Calculated properties

When the band of the rock of CH3 bonded to C (mixed with the twist of CH2 bonded to C and Zn; the higher in wavenumber of 2 such; one mode per cell) at the reacting site after the step O-SiMe3* + ZnEt2 → O-ZnEt* + SiMe3Et (earlier: SiMe3(NMe2) binds at O-H and loses NMe2 as HNMe2) on Q³ α-cristobalite SiO2(101) surface (4.9 SiOH nm⁻²) (1.6 nm² cell) is calculated with rev-vdW-DF2 (remark: not checked against measurements; the product may have lower forms), the infrared intensity (per cell, field normal to the surface) is 0.1 km/mol. We ran PBEsol on the band of the C-C stretch of CH3 bonded to C (mixed with the rock of CH3 bonded to C; the highest in wavenumber of 4 such; 2 modes per cell) at the reacting site after the step SiH3(NiPr2) → SiH3* + NiPr2* on adsorbate-free Ru(0001) (1.0 nm² cell) (remark: not checked against measurements; the product may have lower forms) and found that its infrared intensity (per cell, field normal to the surface) is 2.2 km/mol.